Relaxed structures from a DFT study of Ti at the coincidence interface of Cu(111) with Ta-terminated rock-salt TaN(111)

They can include metastable forms and reference structures, such as a clean host or a free molecule. Learned potentials proposed many of the starting structures, and made any amorphous part.

A periodic cell (Cu90N27Ta36Ti), relaxed in r2SCAN with the first 31 atoms held:
154
Lattice="8.849 2.1896 0 -6.3207 6.5687 0 -0.1344 -0.0832 24.7872" pbc="T T T"
N 7.215 2.768 20.003
N 2.068 4.055 20.027
N 5.17 4.877 20.002
N -0.067 6.263 20.035
N 3.069 7.155 19.972
N 1.239 1.227 20.11
N 4.241 1.917 20.127
N -2.952 5.534 20.111
N -0.879 3.367 20.163
Ta 1.726 5.855 21.244
Ta 2.958 0.715 21.276
Ta 5.993 1.456 21.348
Ta 3.802 3.659 21.331
Ta 0.859 2.966 21.392
Ta -4.254 4.325 21.374
Ta -1.238 5.134 21.383
Ta -6.3 6.526 21.372
Ta -2.135 2.138 21.494
Cu 2.815 2.217 23.488
Cu 1.881 4.418 23.471
Cu -4.516 6.466 23.514
Cu 0.386 6.465 23.469
Cu 2.893 6.743 23.49
Cu -1.986 6.762 23.5
Cu 0.352 1.827 23.629
Cu 7.64 2.165 23.6
Cu 5.226 2.514 23.591
Cu -0.539 4.129 23.614
Cu -2.955 4.54 23.603
Cu 4.375 4.782 23.573
Cu -2.065 2.259 23.967
Cu 3.163 3.788 0.806
Cu -0.683 5.917 0.814
Cu -5.777 5.995 0.817
Cu 1.848 5.958 0.798
Cu 1.874 1.552 0.888
Cu 4.345 1.588 0.878
Cu 0.67 3.702 0.906
Cu -3.184 5.996 0.887
Cu 4.398 6.062 0.879
Cu 0.486 8.115 0.893
Cu -0.674 1.535 1.03
Cu -1.905 3.815 1.031
Cu 5.599 3.789 1.011
Cu 0.587 5.229 2.908
Cu 3.11 5.233 2.897
Cu -4.482 5.253 2.947
Cu 1.845 7.415 2.902
Cu 0.61 0.842 2.99
Cu 3.115 0.851 2.987
Cu -0.661 3.045 3
Cu 1.878 3.033 2.96
Cu 4.357 3.026 2.983
Cu 6.897 3.02 2.997
Cu 5.625 5.243 2.993
Cu -1.948 5.259 2.995
Cu -0.699 7.399 2.954
Cu -1.947 2.307 5.023
Cu 0.588 2.316 5.025
Cu 5.642 2.296 5.02
Cu 8.18 2.29 5.018
Cu -3.225 4.498 5.02
Cu -0.676 4.515 5.026
Cu 1.848 4.503 4.999
Cu 4.352 4.494 5.018
Cu 0.586 6.68 4.997
Cu 3.103 6.684 4.993
Cu 3.11 2.303 5.066
Cu -4.471 6.686 5.062
Cu -1.948 6.69 5.067
Cu -0.679 1.555 7.046
Cu -1.942 3.779 7.049
Cu 5.612 3.769 7.042
Cu 1.823 1.586 7.127
Cu 4.392 1.586 7.128
Cu 0.595 3.791 7.074
Cu 3.079 3.765 7.121
Cu -5.727 5.932 7.118
Cu -3.215 5.932 7.126
Cu -0.671 5.978 7.117
Cu 1.844 5.954 7.088
Cu 4.338 5.956 7.071
Cu 0.594 8.114 7.065
Cu -0.637 2.996 9.026
Cu 6.836 2.998 9.017
Cu 5.631 5.285 9.031
Cu 0.513 0.734 9.182
Cu 4.308 3.14 9.176
Cu -1.824 5.228 9.17
Cu 0.611 5.238 9.203
Cu 3.081 5.242 9.21
Cu 1.838 7.376 9.199
Ti 3.107 0.847 9.257
Cu 1.765 3.044 9.272
Cu -4.451 5.155 9.269
Cu -0.641 7.468 9.272
Cu -1.957 2.285 10.851
Cu 0.45 1.917 11.292
Cu 7.726 2.196 11.268
Cu 5.338 2.594 11.294
Cu -0.397 4.19 11.261
Cu -2.803 4.57 11.27
Cu 4.487 4.891 11.3
Cu 2.915 2.313 11.403
Cu 2.017 4.514 11.39
Cu -4.388 6.521 11.391
Cu 0.492 6.515 11.392
Cu -1.865 6.829 11.406
Cu 2.989 6.83 11.392
Ta -1.942 2.355 13.311
Ta 0.208 0.163 13.479
Ta 5.998 1.518 13.534
Ta 1.024 3.07 13.533
Ta 3.912 3.714 13.547
Ta -4.084 4.553 13.484
Ta -1.136 5.257 13.533
Ta 3.1 0.868 13.566
Ta 1.82 5.949 13.662
N 5.702 3.34 14.659
N 1.444 7.795 14.711
N -0.334 1.833 14.757
N -2.4 3.962 14.762
N 3.643 5.486 14.751
N -4.5 6.192 14.836
N 0.411 4.628 14.919
N -1.613 6.89 14.949
N 2.619 2.491 14.951
Ta 2.255 4.337 16.001
Ta 0.224 6.481 16.012
Ta 7.244 2.799 16.142
Ta 5.225 4.915 16.145
Ta 3.023 7.125 16.137
Ta 1.236 1.202 16.201
Ta 4.468 2.172 16.157
Ta -0.875 3.361 16.205
Ta -2.941 5.561 16.209
N 3.104 0.869 17.19
N 1.02 3.052 17.27
N -1.1 5.263 17.263
N 3.753 3.782 17.452
N 1.727 5.866 17.519
N -0.289 7.97 17.481
N -0.024 -0.04 17.598
N -4.239 4.337 17.578
N -2.111 2.151 17.672
Ta -0.275 1.834 18.711
Ta 2.549 2.354 18.705
Ta 5.399 3.087 18.707
Ta -2.373 4.008 18.704
Ta 0.348 4.536 18.707
Ta -4.468 6.221 18.665
Ta -1.755 6.796 18.706
Ta 3.38 5.324 18.887
Ta 1.252 7.531 18.905

A periodic cell (Cu90N27Ta36Ti), relaxed in r2SCAN with the first 31 atoms held:
154
Lattice="8.849 2.1896 0 -6.3207 6.5687 0 -0.1344 -0.0832 24.7872" pbc="T T T"
N 7.215 2.768 20.003
N 2.068 4.055 20.027
N 5.17 4.877 20.002
N -0.067 6.263 20.035
N 3.069 7.155 19.972
N 1.239 1.227 20.11
N 4.241 1.917 20.127
N -2.952 5.534 20.111
N -0.879 3.367 20.163
Ta 1.726 5.855 21.244
Ta 2.958 0.715 21.276
Ta 5.993 1.456 21.348
Ta 3.802 3.659 21.331
Ta 0.859 2.966 21.392
Ta -4.254 4.325 21.374
Ta -1.238 5.134 21.383
Ta -6.3 6.526 21.372
Ta -2.135 2.138 21.494
Cu 2.815 2.217 23.488
Cu 1.881 4.418 23.471
Cu -4.516 6.466 23.514
Cu 0.386 6.465 23.469
Cu 2.893 6.743 23.49
Cu -1.986 6.762 23.5
Cu 0.352 1.827 23.629
Cu 7.64 2.165 23.6
Cu 5.226 2.514 23.591
Cu -0.539 4.129 23.614
Cu -2.955 4.54 23.603
Cu 4.375 4.782 23.573
Cu -2.065 2.259 23.967
Cu 3.261 3.763 0.786
Cu -0.59 5.899 0.829
Cu 1.942 5.929 0.796
Cu -5.688 5.966 0.82
Cu 1.964 1.52 0.864
Cu 4.448 1.565 0.889
Cu 0.762 3.672 0.873
Cu -3.091 5.979 0.883
Cu 4.503 6.041 0.878
Cu 0.59 8.084 0.91
Cu -0.595 1.511 1.018
Cu -1.804 3.797 1.036
Cu 5.698 3.762 1.035
Cu 2.035 2.989 2.917
Cu -4.314 5.212 2.949
Cu 0.743 5.179 2.896
Cu 3.278 5.189 2.88
Cu 2.004 7.366 2.9
Cu 0.766 0.798 2.96
Cu 3.274 0.812 2.978
Cu -0.5 3.004 2.992
Cu 4.516 2.988 2.992
Cu 7.05 2.977 3.009
Cu -1.79 5.221 3.008
Cu 5.789 5.215 3.015
Cu -0.542 7.358 2.972
Cu 0.819 2.249 4.997
Cu 3.33 2.247 5.046
Cu 5.844 2.24 5.039
Cu 8.396 2.233 4.995
Cu -1.727 2.257 5.03
Cu 2.076 4.436 4.953
Cu 4.58 4.445 5.026
Cu -0.46 4.45 5.027
Cu -4.244 6.628 5.043
Cu 0.8 6.61 4.983
Cu 3.33 6.62 4.975
Cu -2.997 4.455 5.07
Cu -1.733 6.633 5.086
Cu -0.388 1.502 7.021
Cu 0.888 3.707 7.029
Cu 2.13 5.849 7.028
Cu 0.853 8.044 7.025
Cu 2.131 1.506 7.099
Cu 4.638 1.503 7.143
Cu -1.665 3.706 7.101
Cu 3.382 3.698 7.092
Cu 5.897 3.704 7.056
Cu -5.451 5.856 7.059
Cu -0.398 5.881 7.123
Cu 4.637 5.878 7.106
Cu -2.937 5.879 7.181
Cu 7.224 2.952 8.995
Cu 2.158 7.238 9.037
Cu 0.916 0.708 9.084
Cu -0.254 2.963 9.054
Cu -2.841 2.957 9.154
Cu 2.204 2.951 9.17
Cu 4.696 3.001 9.152
Cu -4.145 5.067 9.232
Cu -1.565 5.139 9.246
Cu 0.953 5.142 9.175
Cu 3.45 5.116 9.218
Cu -0.375 7.352 9.171
Cu -2.92 7.322 9.259
Cu 2.147 8.625 10.942
Cu 6.035 2.393 11.124
Cu 1.209 1.973 11.215
Ti -1.273 2.206 11.19
Cu 3.62 2.286 11.314
Cu -0.106 4.405 11.293
Cu 4.874 4.564 11.347
Cu -4.187 6.34 11.328
Cu 3.278 6.491 11.339
Cu -1.666 6.668 11.343
Cu 0.774 6.676 11.308
Cu 2.27 4.313 11.367
Cu -2.641 4.395 11.354
Ta 0.148 0.229 13.35
Ta 3.021 0.871 13.521
Ta 5.902 1.473 13.465
Ta 0.888 3.066 13.529
Ta -4.144 4.542 13.506
Ta -1.195 5.253 13.526
Ta -2.125 2.366 13.634
Ta 3.796 3.752 13.554
Ta 1.748 5.933 13.634
N 1.38 7.813 14.614
N 5.546 3.219 14.717
N -0.354 1.801 14.813
N -2.479 4.089 14.847
N 3.571 5.511 14.839
N -4.595 6.208 14.801
N 2.571 2.493 14.93
N 0.35 4.662 14.908
N -1.662 6.916 14.924
Ta 2.167 4.32 15.97
Ta 0.189 6.511 16.031
Ta 2.925 7.177 16.126
Ta 1.188 1.19 16.209
Ta 4.435 2.138 16.193
Ta 7.22 2.745 16.157
Ta -0.932 3.393 16.228
Ta 5.228 4.91 16.171
Ta -2.996 5.634 16.227
N 3.051 0.905 17.22
N 0.97 3.054 17.269
N -1.139 5.286 17.267
N 3.726 3.799 17.4
N -4.264 4.338 17.521
N 1.708 5.858 17.512
N -0.322 7.967 17.527
N -0.04 -0.02 17.627
N -2.104 2.129 17.675
Ta -0.284 1.842 18.727
Ta 2.538 2.387 18.702
Ta 5.366 3.111 18.699
Ta -2.388 3.991 18.703
Ta 0.332 4.549 18.716
Ta -4.476 6.205 18.663
Ta -1.784 6.804 18.713
Ta 3.369 5.328 18.87
Ta 1.255 7.526 18.914

A slab (Cu91N27Ta36Ti, net moment 2.1 μB), relaxed in r2SCAN with the first 31 atoms held:
155
Lattice="8.849 2.1896 0 -6.3207 6.5687 0 0 0 35.55" pbc="T T F"
N 3.069 7.155 13.028
N 7.215 2.768 13.059
N 2.068 4.055 13.083
N 5.17 4.877 13.058
N -0.067 6.263 13.091
N 1.239 1.227 13.166
N 4.241 1.917 13.184
N -0.879 3.367 13.219
N -2.952 5.534 13.167
Ta 1.726 5.855 14.301
Ta -3.363 7.284 14.332
Ta 0.859 2.966 14.448
Ta 3.802 3.659 14.387
Ta -1.238 5.134 14.439
Ta 4.595 6.515 14.43
Ta -0.328 8.025 14.405
Ta 2.549 8.716 14.428
Ta 6.714 4.328 14.551
Cu 2.815 2.217 16.544
Cu 1.881 4.418 16.527
Cu 0.386 6.465 16.525
Cu 2.893 6.743 16.546
Cu 5.226 2.514 16.648
Cu 4.375 4.782 16.629
Cu -4.516 6.466 16.57
Cu -1.986 6.762 16.557
Cu 0.352 1.827 16.685
Cu 7.64 2.165 16.657
Cu -0.539 4.129 16.67
Cu -2.955 4.54 16.66
Cu -2.065 2.259 17.023
Ti 5.457 3.134 4.494
Ta 0.178 0.127 6.462
Ta 3.125 0.879 6.537
Ta -1.983 2.291 6.491
Ta -4.063 4.529 6.463
Ta 5.999 1.569 6.615
Ta 1.007 3.041 6.587
Ta 3.923 3.729 6.62
Ta -1.118 5.249 6.588
Ta 1.858 5.987 6.74
N -0.296 1.803 7.805
N -2.408 3.996 7.806
N 3.679 5.531 7.833
N -4.485 6.208 7.778
N 1.471 7.823 7.823
N 5.649 3.306 7.89
N 2.608 2.458 7.966
N 0.356 4.543 7.952
N -1.635 6.872 7.968
Ta 2.231 4.331 8.968
Ta 0.224 6.425 8.971
Ta 1.23 1.181 9.209
Ta 7.325 2.829 9.24
Ta 5.243 4.996 9.24
Ta -2.965 5.551 9.213
Ta 3.109 7.193 9.203
Ta 4.417 2.122 9.282
Ta -0.877 3.356 9.256
N 3.069 0.831 10.245
N 1.031 3.048 10.292
N -1.106 5.27 10.29
N 3.745 3.814 10.451
N 1.746 5.878 10.506
N -0.246 7.953 10.461
N 6.723 4.335 10.748
N 4.624 6.552 10.682
N 2.531 8.727 10.69
Ta 2.563 2.381 11.743
Ta 5.39 3.066 11.732
Ta 0.356 4.539 11.744
Ta -4.449 6.238 11.739
Ta -1.724 6.818 11.743
Ta -0.275 1.854 11.768
Ta -2.352 4.008 11.763
Ta 3.377 5.314 11.926
Ta 1.24 7.531 11.937
Cu 1.717 5.873 18.647
Cu 1.74 1.468 18.728
Cu 4.214 1.505 18.72
Cu 3.03 3.704 18.651
Cu -0.814 5.833 18.662
Cu -3.315 5.911 18.729
Cu 4.268 5.973 18.725
Cu 0.358 8.032 18.738
Cu 2.94 8.098 18.665
Cu 0.535 3.619 18.751
Cu -0.81 1.45 18.879
Cu -2.034 3.727 18.881
Cu 5.47 3.708 18.862
Cu 2.981 5.144 20.748
Cu 0.477 0.755 20.833
Cu 2.984 0.766 20.818
Cu 1.741 2.947 20.801
Cu 4.226 2.943 20.826
Cu 0.454 5.144 20.76
Cu -4.607 5.162 20.79
Cu -2.075 5.171 20.839
Cu -0.827 7.319 20.797
Cu 1.716 7.331 20.755
Cu 6.763 2.936 20.857
Cu -0.79 2.955 20.861
Cu 5.499 5.161 20.854
Cu 1.713 4.411 22.845
Cu 0.454 6.599 22.846
Cu 2.979 6.593 22.84
Cu -2.077 2.217 22.899
Cu 0.459 2.215 22.889
Cu 2.975 2.215 22.89
Cu 5.5 2.213 22.886
Cu 8.043 2.208 22.875
Cu -3.343 4.415 22.887
Cu -0.809 4.417 22.881
Cu 4.233 4.407 22.874
Cu -4.6 6.592 22.887
Cu -2.077 6.605 22.893
Cu -0.814 1.484 24.945
Cu -2.078 3.681 24.946
Cu 0.45 3.679 24.934
Cu 2.971 3.68 24.935
Cu 5.5 3.679 24.944
Cu -0.811 5.872 24.937
Cu 1.713 5.868 24.918
Cu 4.239 5.868 24.932
Cu 2.978 8.05 24.935
Cu 0.448 8.056 24.934
Cu 1.713 1.485 24.951
Cu 4.239 1.491 24.953
Cu -3.341 5.868 24.952
Cu 0.446 0.747 27
Cu 2.974 0.751 27.008
Cu -0.817 2.94 26.996
Cu 1.708 2.941 26.998
Cu 4.234 2.943 27.001
Cu 6.764 2.941 26.996
Cu -4.611 5.129 26.999
Cu -2.078 5.133 27.001
Cu 0.448 5.131 26.99
Cu 2.972 5.132 26.99
Cu 5.501 5.133 26.997
Cu -0.817 7.321 26.999
Cu 1.709 7.319 26.99
Cu -2.083 2.209 29.037
Cu 0.445 2.207 29.039
Cu 2.972 2.209 29.044
Cu 5.501 2.21 29.039
Cu 8.029 2.207 29.037
Cu -3.346 4.399 29.04
Cu -0.816 4.398 29.038
Cu 1.709 4.398 29.035
Cu 4.237 4.4 29.038
Cu -4.611 6.586 29.044
Cu -2.081 6.588 29.044
Cu 0.447 6.587 29.036
Cu 2.973 6.587 29.036

A slab (Cu91N27Ta36Ti, net moment 2.1 μB), relaxed in r2SCAN with the first 31 atoms held:
155
Lattice="8.849 2.1896 0 -6.3207 6.5687 0 0 0 35.55" pbc="T T F"
N 3.069 7.155 13.028
N 7.215 2.768 13.059
N 2.068 4.055 13.083
N 5.17 4.877 13.058
N -0.067 6.263 13.091
N 1.239 1.227 13.166
N 4.241 1.917 13.184
N -0.879 3.367 13.219
N -2.952 5.534 13.167
Ta 1.726 5.855 14.301
Ta -3.363 7.284 14.332
Ta 0.859 2.966 14.448
Ta 3.802 3.659 14.387
Ta -1.238 5.134 14.439
Ta 4.595 6.515 14.43
Ta -0.328 8.025 14.405
Ta 2.549 8.716 14.428
Ta 6.714 4.328 14.551
Cu 2.815 2.217 16.544
Cu 1.881 4.418 16.527
Cu 0.386 6.465 16.525
Cu 2.893 6.743 16.546
Cu 5.226 2.514 16.648
Cu 4.375 4.782 16.629
Cu -4.516 6.466 16.57
Cu -1.986 6.762 16.557
Cu 0.352 1.827 16.685
Cu 7.64 2.165 16.657
Cu -0.539 4.129 16.67
Cu -2.955 4.54 16.66
Cu -2.065 2.259 17.023
Ti -2.665 5.863 4.477
Ta 0.167 0.135 6.492
Ta -1.947 2.31 6.462
Ta -4.048 4.532 6.483
Ta 3.12 0.887 6.597
Ta 6.009 1.555 6.573
Ta 1.015 3.048 6.601
Ta 3.927 3.751 6.605
Ta -1.109 5.25 6.596
Ta 1.856 5.974 6.751
N -0.322 1.807 7.82
N 5.675 3.317 7.758
N -2.401 3.972 7.811
N 3.688 5.492 7.843
N -4.488 6.198 7.806
N 1.445 7.845 7.815
N 2.615 2.498 7.987
N 0.379 4.543 7.983
N -1.603 6.885 7.978
Ta 2.242 4.336 8.991
Ta 0.243 6.441 8.996
Ta 1.237 1.178 9.223
Ta 4.457 2.159 9.243
Ta 7.256 2.838 9.228
Ta 5.246 4.939 9.23
Ta -2.96 5.555 9.217
Ta 3.087 7.17 9.193
Ta -0.879 3.358 9.275
N 3.094 0.85 10.231
N 1.028 3.041 10.306
N -1.106 5.273 10.3
N 3.746 3.798 10.482
N 1.747 5.873 10.527
N -0.261 7.947 10.482
N 4.624 6.533 10.655
N 2.508 8.728 10.662
N 6.734 4.344 10.772
Ta 2.556 2.363 11.748
Ta 5.404 3.067 11.744
Ta 0.355 4.538 11.749
Ta -4.457 6.233 11.726
Ta -1.739 6.811 11.749
Ta -0.268 1.847 11.773
Ta -2.356 4.013 11.767
Ta 3.381 5.317 11.938
Ta 1.243 7.53 11.94
Cu 1.717 5.872 18.647
Cu 1.74 1.467 18.728
Cu 4.213 1.504 18.72
Cu 3.03 3.704 18.651
Cu -0.814 5.832 18.661
Cu -3.315 5.91 18.729
Cu 4.267 5.972 18.725
Cu 0.357 8.031 18.738
Cu 2.94 8.097 18.665
Cu 0.534 3.617 18.751
Cu -0.81 1.449 18.879
Cu -2.035 3.726 18.881
Cu 5.469 3.707 18.862
Cu 2.98 5.142 20.748
Cu 0.476 0.753 20.833
Cu 2.983 0.764 20.818
Cu 1.74 2.946 20.801
Cu 4.225 2.942 20.826
Cu 0.454 5.143 20.76
Cu -4.608 5.161 20.791
Cu -2.075 5.17 20.84
Cu -0.827 7.317 20.797
Cu 1.716 7.329 20.754
Cu 6.762 2.934 20.857
Cu -0.791 2.954 20.861
Cu 5.498 5.159 20.854
Cu 1.712 4.409 22.845
Cu 0.453 6.596 22.846
Cu 2.978 6.59 22.84
Cu -2.078 2.215 22.899
Cu 0.458 2.212 22.889
Cu 2.974 2.213 22.89
Cu 5.499 2.211 22.886
Cu 8.042 2.206 22.875
Cu -3.344 4.413 22.887
Cu -0.81 4.415 22.881
Cu 4.232 4.405 22.874
Cu -4.601 6.59 22.887
Cu -2.078 6.603 22.893
Cu -0.816 1.481 24.945
Cu -2.08 3.679 24.946
Cu 0.449 3.677 24.934
Cu 2.969 3.678 24.935
Cu 5.499 3.676 24.944
Cu -0.813 5.87 24.937
Cu 1.711 5.865 24.918
Cu 4.237 5.866 24.932
Cu 2.977 8.047 24.935
Cu 0.447 8.053 24.933
Cu 1.711 1.482 24.951
Cu 4.238 1.489 24.953
Cu -3.343 5.866 24.952
Cu 0.445 0.744 27
Cu 2.973 0.748 27.008
Cu -0.818 2.937 26.996
Cu 1.706 2.938 26.998
Cu 4.232 2.94 27
Cu 6.763 2.938 26.996
Cu -4.612 5.126 26.999
Cu -2.08 5.13 27.001
Cu 0.446 5.129 26.99
Cu 2.97 5.129 26.99
Cu 5.499 5.13 26.997
Cu -0.818 7.319 26.999
Cu 1.708 7.316 26.99
Cu -2.085 2.206 29.037
Cu 0.443 2.204 29.039
Cu 2.971 2.206 29.044
Cu 5.5 2.207 29.039
Cu 8.028 2.204 29.037
Cu -3.347 4.396 29.04
Cu -0.818 4.395 29.038
Cu 1.708 4.395 29.035
Cu 4.235 4.397 29.038
Cu -4.613 6.583 29.044
Cu -2.082 6.585 29.044
Cu 0.446 6.584 29.036
Cu 2.972 6.584 29.036

A slab (Cu91N27Ta36Ti, net moment 2 μB), relaxed in r2SCAN with the first 31 atoms held:
155
Lattice="8.849 2.1896 0 -6.3207 6.5687 0 0 0 35.55" pbc="T T F"
N 3.069 7.155 13.028
N 7.215 2.768 13.059
N 2.068 4.055 13.083
N 5.17 4.877 13.058
N -0.067 6.263 13.091
N 1.239 1.227 13.166
N 4.241 1.917 13.184
N -0.879 3.367 13.219
N -2.952 5.534 13.167
Ta 1.726 5.855 14.301
Ta -3.363 7.284 14.332
Ta 0.859 2.966 14.448
Ta 3.802 3.659 14.387
Ta -1.238 5.134 14.439
Ta 4.595 6.515 14.43
Ta -0.328 8.025 14.405
Ta 2.549 8.716 14.428
Ta 6.714 4.328 14.551
Cu 2.815 2.217 16.544
Cu 1.881 4.418 16.527
Cu 0.386 6.465 16.525
Cu 2.893 6.743 16.546
Cu 5.226 2.514 16.648
Cu 4.375 4.782 16.629
Cu -4.516 6.466 16.57
Cu -1.986 6.762 16.557
Cu 0.352 1.827 16.685
Cu 7.64 2.165 16.657
Cu -0.539 4.129 16.67
Cu -2.955 4.54 16.66
Cu -2.065 2.259 17.023
Ti -0.55 3.67 4.478
Ta 0.195 0.122 6.473
Ta -1.926 2.346 6.454
Ta -4.067 4.545 6.475
Ta 3.135 0.889 6.58
Ta 6.029 1.576 6.617
Ta 1.005 3.058 6.603
Ta 3.933 3.759 6.62
Ta -1.099 5.246 6.605
Ta 1.849 5.977 6.711
N -0.304 1.805 7.812
N 5.665 3.322 7.761
N -2.404 3.988 7.814
N 3.682 5.553 7.819
N -4.48 6.211 7.807
N 1.493 7.823 7.807
N 2.651 2.467 7.979
N 0.392 4.576 7.994
N -1.625 6.915 7.981
Ta 2.275 4.334 8.989
Ta 0.229 6.468 8.994
Ta 1.241 1.183 9.226
Ta 4.46 2.16 9.24
Ta 7.264 2.827 9.222
Ta 5.241 4.937 9.221
Ta -2.961 5.561 9.232
Ta 3.107 7.192 9.204
Ta -0.879 3.354 9.256
N 3.099 0.86 10.236
N 1.033 3.052 10.297
N -1.102 5.271 10.296
N 3.746 3.797 10.49
N 1.748 5.879 10.508
N -0.265 7.953 10.502
N 4.631 6.524 10.662
N 2.502 8.735 10.672
N 6.733 4.344 10.763
Ta 0.36 4.541 11.745
Ta -4.461 6.226 11.724
Ta -0.264 1.852 11.771
Ta 2.549 2.362 11.75
Ta 5.399 3.075 11.751
Ta -2.354 4.016 11.767
Ta -1.744 6.804 11.752
Ta 3.376 5.32 11.934
Ta 1.244 7.529 11.944
Cu 1.718 5.875 18.647
Cu 1.741 1.47 18.728
Cu 4.215 1.507 18.72
Cu 3.031 3.707 18.651
Cu -0.813 5.835 18.662
Cu -3.314 5.913 18.729
Cu 4.269 5.976 18.725
Cu 0.359 8.034 18.739
Cu 2.941 8.101 18.665
Cu 0.535 3.621 18.751
Cu -0.809 1.453 18.879
Cu -2.033 3.729 18.881
Cu 5.47 3.71 18.862
Cu 2.982 5.148 20.748
Cu 0.478 0.758 20.834
Cu 2.985 0.769 20.819
Cu 4.227 2.947 20.827
Cu 1.742 2.951 20.802
Cu 0.456 5.148 20.76
Cu -4.606 5.166 20.79
Cu -2.073 5.175 20.839
Cu -0.825 7.323 20.798
Cu 1.718 7.335 20.755
Cu 6.764 2.94 20.858
Cu -0.789 2.959 20.861
Cu 5.5 5.164 20.854
Cu 1.715 4.415 22.845
Cu 0.455 6.604 22.847
Cu 2.98 6.597 22.84
Cu -2.075 2.222 22.899
Cu 0.461 2.22 22.889
Cu 2.977 2.22 22.89
Cu 5.502 2.218 22.887
Cu 8.045 2.213 22.875
Cu -3.341 4.42 22.887
Cu -0.807 4.422 22.881
Cu 4.234 4.412 22.874
Cu -4.598 6.597 22.887
Cu -2.075 6.61 22.893
Cu -0.812 1.489 24.946
Cu -2.076 3.687 24.946
Cu 0.452 3.685 24.934
Cu 2.973 3.686 24.936
Cu 5.502 3.685 24.945
Cu -0.809 5.878 24.937
Cu 1.715 5.874 24.918
Cu 4.24 5.874 24.933
Cu 0.45 8.062 24.934
Cu 2.98 8.056 24.935
Cu 1.715 1.491 24.951
Cu 4.241 1.497 24.954
Cu -3.339 5.874 24.952
Cu 0.449 0.753 27
Cu 2.976 0.757 27.008
Cu -0.815 2.946 26.996
Cu 1.71 2.947 26.998
Cu 4.236 2.95 27.001
Cu 6.766 2.947 26.996
Cu -4.608 5.135 26.999
Cu -2.076 5.139 27.001
Cu 0.45 5.138 26.99
Cu 2.974 5.138 26.99
Cu 5.503 5.139 26.997
Cu -0.814 7.328 26.999
Cu 1.711 7.325 26.99
Cu -2.081 2.216 29.037
Cu 0.447 2.214 29.039
Cu 2.975 2.215 29.044
Cu 5.503 2.217 29.039
Cu 8.031 2.214 29.037
Cu -3.343 4.406 29.04
Cu -0.814 4.405 29.038
Cu 1.712 4.405 29.036
Cu 4.239 4.406 29.038
Cu -4.609 6.593 29.044
Cu -2.079 6.595 29.044
Cu 0.449 6.594 29.036
Cu 2.975 6.594 29.036
